Simulation summary

Er2SnC (P63/mmc) was studied in DFT (r2SCAN), where its formation energy equals -0.72 eV per atom.